Calculated properties

formula; space group; system; functional; remark; result
ordered CaSi0.25Ge0.75; Cm; at the lattice parameters of Sr4SiGe3; SevenNet-l3i5 (machine-learned potential); -; "polycrystalline shear modulus in the Voigt-Reuss-Hill approximation 16.33 GPa; E_Hill 37.75 GPa; Poisson's ratio (Hill) 0.156; longitudinal sound speed in the polycrystalline material 3.716 km/s; vt (polycrystal) 2.373 km/s; elastic Debye temperature θD 252.5 K"
RbInAsH; P6_3mc; -; MACE-MPA-0+D3(BJ) (machine-learned potential); -; "polycrystalline shear modulus in the Voigt-Reuss-Hill approximation 16.80 GPa; E_Hill 42.38 GPa; stiffness matrix element C11 59.95 GPa; stiffness matrix element C12 26.21 GPa; stiffness matrix element C13 17.90 GPa; stiffness matrix element C33 35.42 GPa"
WNi3; Pmmn; -; EAM (force field); doubtful: it relaxed to a cell whose proportions differ from the given one's by over 8%; "polycrystalline shear modulus in the Voigt-Reuss-Hill approximation 63.98 GPa; E_Hill 172.4 GPa; Poisson's ratio (Hill) 0.347; longitudinal sound speed in the polycrystalline material 4.673 km/s; vt (polycrystal) 2.259 km/s; elastic Debye temperature θD 330.9 K"
YIn2AlN4; P4/mmm; -; PBEsol; -; "polycrystalline shear modulus in the Voigt-Reuss-Hill approximation 118.2 GPa; E_Hill 291.4 GPa; stiffness matrix element C11 315.1 GPa; stiffness matrix element C12 116.9 GPa; stiffness matrix element C13 115.3 GPa"
RbYO2; P6_3/mmc; under 10 GPa pressure; PET-MAD-S 1.6 (machine-learned potential); -; "polycrystalline shear modulus in the Voigt-Reuss-Hill approximation 54.63 GPa; E_Hill 142.5 GPa; stiffness matrix element C11 225.5 GPa; stiffness matrix element C12 85.21 GPa; stiffness matrix element C13 72.24 GPa; stiffness matrix element C33 187.2 GPa"
Cd2Zn5S7; R3m; -; Stillinger-Weber (force field); -; "polycrystalline shear modulus in the Voigt-Reuss-Hill approximation 32.82 GPa; E_Hill 86.81 GPa; stiffness matrix element C11 132.3 GPa; stiffness matrix element C12 57.29 GPa; stiffness matrix element C13 56.14 GPa; stiffness matrix element C33 130.5 GPa"
HgZn6Se7; R3m; -; PET-OMat-S (machine-learned potential); -; "polycrystalline shear modulus in the Voigt-Reuss-Hill approximation 24.48 GPa; E_Hill 63.66 GPa; stiffness matrix element C11 90.12 GPa; stiffness matrix element C12 35.87 GPa; stiffness matrix element C13 31.46 GPa; stiffness matrix element C33 101.0 GPa"
TiZr2C2; Immm; at the lattice parameters of HfZr2C2; SevenNet-0 (machine-learned potential); -; "polycrystalline shear modulus in the Voigt-Reuss-Hill approximation 61.60 GPa; E_Hill 157.8 GPa; Poisson's ratio (Hill) 0.281; longitudinal sound speed in the polycrystalline material 6.135 km/s; vt (polycrystal) 3.386 km/s; elastic Debye temperature θD 448.4 K"
HfTaSi2C4; P3m1; -; PET-OMat-S (machine-learned potential); -; "polycrystalline shear modulus in the Voigt-Reuss-Hill approximation 66.10 GPa; E_Hill 176.5 GPa; stiffness matrix element C11 311.8 GPa; stiffness matrix element C12 100.7 GPa; stiffness matrix element C13 106.5 GPa; stiffness matrix element C33 360.2 GPa"
Ti3V2N4; C2/m; at 4 GPa; PET-OMAD-S (machine-learned potential); -; "polycrystalline shear modulus in the Voigt-Reuss-Hill approximation 150.6 GPa; E_Hill 378.4 GPa; Poisson's ratio (Hill) 0.257; longitudinal sound speed in the polycrystalline material 8.910 km/s; vt (polycrystal) 5.099 km/s; elastic Debye temperature θD 793.5 K"
K4ThS4; C2/m; -; PBEsol; -; "polycrystalline shear modulus in the Voigt-Reuss-Hill approximation 11.21 GPa; E_Hill 28.80 GPa; Poisson's ratio (Hill) 0.284; longitudinal sound speed in the polycrystalline material 3.553 km/s; vt (polycrystal) 1.950 km/s"
lithium orthoantimonate (Li3SbO4); C2/m; -; MACE-MPA-0+D3(BJ) (machine-learned potential); -; "polycrystalline shear modulus in the Voigt-Reuss-Hill approximation 47.35 GPa; E_Hill 123.7 GPa; Poisson's ratio (Hill) 0.306; longitudinal sound speed in the polycrystalline material 6.085 km/s; vt (polycrystal) 3.214 km/s; elastic Debye temperature θD 507.7 K"